rhombohedral dibismuth tritelluride, N_Te center, on the 6c site with 3 Bi + 2 Te neighbours at a mean 3.36 Å by DD-RSH-CAM + a hydrogenic model with r²SCAN's band mass (remark: spin-orbit coupling matters here, and is left out; this method missed its lab check) → (0/−) CTL above the VBM 0.00 eV, (0/−) CTL below the CBM 0.70 eV
a 5-layer stack of MoSe2 in AbA BcB CaC BcB CaC stacking, sites lettered from the bottom, anions in capitals by LDA (remark: not checked against measurements) → site-averaged electrostatic potential difference φ_2 − φ_1 (layers indexed bottom to top) -53.8 mV, site-averaged electrostatic potential difference φ_3 − φ_2 (layers indexed bottom to top) -64.9 mV, site-averaged electrostatic potential difference φ_4 − φ_3 (layers indexed bottom to top) 61.7 mV, site-averaged electrostatic potential difference φ_5 − φ_4 (layers indexed bottom to top) -78.3 mV
monoclinic hafnium(IV) oxide in No. 14, C_O–W_Hf center, charge -1, spin 1/2, on the O site with 4 Hf at a mean 2.20 Å, about C1 symmetry, nucleus: Hf with 6 O at 2.06 to 2.24 Å and 1 C at 2.29 Å, 3.53 Å from the atom with the most spin by HSE06 → net unpaired spin inside the atomic Voronoi polyhedron -0.007 electrons, Np↑ − Np↓ in the atom's PAW sphere -0.001 electrons, d-projected spin magnetization within the atom's PAW sphere -0.005 electrons
amorphous indium gallium zinc oxide with an atomic ratio of In:Ga:Zn = 2:3:1, O atom (neighbours Ga at 1.83 Å (which has 4 O), In at 2.12 Å (4 O), In at 2.13 Å (4 O); 2.69 Å from the defect) at an O vacancy (charge 0; the missing O was bonded to 3 In; nearest metals In at 1.4 Å, In at 2.1 Å, In at 2.2 Å, Ga at 3.1 Å and Zn at 3.3 Å), 1 eV broadening, energy scale calibrated to ZnO's measured peak by LAK with a full core hole on r²SCAN geometries (remark: such values missed their lab check; a learned potential made the glass) → O K-edge absorption onset at a cross section of 0.25 Mb 531.17 eV, O K-edge XAS centroid (528–548 eV) 538.31 eV, energy position of peak 1 of 4 in the O K-edge X-ray absorption near-edge structure 531.9 eV, position of the 2nd of 4 oxygen K-edge absorption peaks 534.6 eV, energy of the 3rd of 4 absorption maxima at the oxygen K edge 536.2 eV, photon energy of the 4th of 4 absorption maxima at the oxygen K edge 543.8 eV
adsorbed SiH2Cl2 → adsorbed SiHCl2 + adsorbed H on Co/Si-terminated CoSi(100) bearing 2.6 acac ligands per nm², 1.56 nm² cell, acac: acetylacetonate by optB88-vdW//rev-vdW-DF2 (remark: the same calculation in rev-vdW-DF2 missed its lab check on clean surfaces' barriers; it may split as it lands) → activation energy from the adsorbed reactant 0.37 eV
O/Al(111) at a coverage of 14.5 atoms/nm², recoil ejection of Al from the surface, kick along the outward normal to the Al atom, which has 9 Al-Al and 3 Al-O bonds to the surface and lies 0.72 Å below the highest atom, 0.83 nm² cell at 0 K by r²SCAN molecular dynamics (remark: this method missed its lab check on differences between elements' cohesive energies) → recoil energy threshold 9.98 eV, threshold recoil energy as a multiple of the removal energy without relaxation 1.24
amorphous In-Ga-Zn oxide (In:Ga:Zn = 10:1:1), In atom (bonded to 6 O; 3.50 Å from the defect) at interstitial H (charge -1; as H on metal; nearest metals In at 1.9 Å, In at 2.1 Å, Ga at 2.3 Å, Ga at 2.6 Å and In at 2.8 Å) by HSE06 on r²SCAN geometries (remark: such values missed their lab check, which had only other elements; a learned potential made the glass; usually not the lowest form at this charge) → indium-115 quadrupolar coupling C_Q 119 MHz
single H dopant replacing a host atom 2.1 Å under the Ru(0001) surface, H sits at the side of the vacancy, whose formation is included by r²SCAN+rVV10 on rescaled rev-vdW-DF2 geometries (remark: the same calculation in rev-vdW-DF2 missed its lab check on pure metals) → ΔE_sub for H replacing Ru, gas-phase ½ H2 and solid Ru references 2.28 eV, segregation energy relative to the equivalent site 4.2 Å below the surface (negative if this site is favored) -0.31 eV